Simulation summary

Task: estimate the r²SCAN result for Be3Zn3Se4Te2 (P3m1).
Answer: volume 21.9 Å³/atom